Er4 P1 Sb3 in Cmmm, No. 65 was studied in PET-OMat-S (machine-learned potential), where its formation energy per atom equals -1.2 eV/atom.
Within rVV10, Ca1 Ga1 Si1 in Imma, No. 74 (remark: doubtful: it includes the strain energy of another functional's geometry) is found to have a formation energy per atom of -0.3 eV/atom.
Li2GeF6 in P-31m was studied in SevenNet-0+D3(BJ) (machine-learned potential), where its formation energy per atom equals -2.7 eV/atom.
Within LAK, Ruddlesden-Popper Ba₄Pb₃O₁₀ (remark: doubtful: it includes the strain energy of another functional's geometry) is found to have a formation energy per atom of -2.1 eV/atom.